Computed values

Formula & Space group & System & Method & Result \\
\hline
Zn2TeS & I-42d, #122 & - & DFT-r2SCAN & density 5.09 g/cm³; energy above competing phases 39 meV/atom; cohesive energy 2.78 eV/atom \\
In2GeS & Pna2_1, #33 & temperature: 900, bands: hse06, carriers: holes, doping: 19 & AMSET without the carriers' screening of phonons (r2SCAN's bands fitted to HSE06's, with spin-orbit coupling) & Seebeck coefficient with 10¹⁹ holes per cm³ at 900 K by AMSET 418 μV/K; peak power factor with holes at 900 K by AMSET 7.9 μW/(cm K²); peak power factor with holes at 900 K by AMSET along the best axis 10.3 μW/(cm K²); ratio of the best axis's peak power factor with holes at 900 K by AMSET to the worst axis's at that doping 2.3; peak figure of merit with holes at 900 K for an assumed lattice 0.56 \\
K4Mg2TiNiAs4 & I222, #23 & - & DFT-r2SCAN & net moment 0.00 μB per atom \\
CsBaBi & Pnma, #62 & temperature: 300 & DFT-r2SCAN & lattice thermal conductivity in its best direction at 300 K by the Boltzmann equation in r2SCAN 0.82 W/(m K); mean lattice thermal conductivity with one isotope of each element at 300 K by the Boltzmann equation in r2SCAN 0.65 W/(m K); share of the heat-carrying phonons' scattering that is by four-phonon collisions at 300 K by the Boltzmann equation in r2SCAN 16.1 %; free path beyond which half of the heat is carried at 300 K by the Boltzmann equation in r2SCAN 16.3 nm; lattice thermal conductivity along a at 300 K by the Boltzmann equation in r2SCAN 0.49 W/(m K); lattice thermal conductivity along b at 300 K by the Boltzmann equation in r2SCAN 0.82 W/(m K) \\
LiGaP2S6 & R3, #146 & - & r2SCAN, static, by perturbation theory & powder-averaged static d 2.58 pm/V; largest static d for like polarisations 3.55 pm/V \\
K6NpB48 & Pm-3m, #221 & - & DFT-r2SCAN & energy of formation -0.09 eV per atom \\
CuAu3Ga3AlTe8 & P-4 & - & DFT-r2SCAN & bulk modulus 54 GPa \\
CdZnGe2O6 & R3, #146 & - & DFT-HSE06 & volume 9.9 Å³ per atom \\
Sc3HfN4 & Pm-3m, #221 & - & DFT-r2SCAN & width of the clear window above the lowest plasmon 0.73 eV; width of the hyperbolic range of photon energy 0.00 eV; chroma C* 31; lightness L* 35; redness a* -1; yellowness b* -31 \\
K4Al2O5 & P2_1/c, #14 & temperature: 300 & Boltzmann equation in PET-MAD, on a structure that the potential relaxed and DFT didn't & mean width of the phonons, as a share of their frequency, at 300 K by the Boltzmann equation in a learned potential 9.94 % \\
La3Co2NbO9 & P2_1/c, #14 & - & r2SCAN+U & largest atomic moment 2.57 μB; magnetisation 0.00 T; lead of parallel spins over the best other order -44 meV per magnetic atom \\
KPrSnSe3 & P3m1, #156 & (01-13) facet & r2SCAN+rVV10 & surface energy 0.44 J/m² \\